Calculated properties

| Crystal | System | Functional | Remark | Ga 1s binding energy shift in the initial-state approximation, relative to the Ga mean in the pristine film [eV] | Initial-state chemical shift of the Ga 1s XPS binding energy from the same atom's defect-free value [eV] |
|---|---|---|---|---|---|
| a-InGaZnO<sub>4</sub> (cooling rate 3 K/ps) | Ga atom (bonded to 4 O; 3.02 Å from the defect) at interstitial H (charge -1; as H on metal; nearest metals Zn at 1.7 Å, Ga at 1.8 Å, Ga at 3.0 Å, Zn at 3.3 Å and Ga at 3.3 Å) | r²SCAN | not checked against measurements; a learned potential made the glass; usually not the lowest form at this charge; includes a lasting rearrangement of the glass; without the cell's charged background, about 0.2 eV higher per unit of positive charge; with the core hole its sign may differ | 0.19 | 0.01 |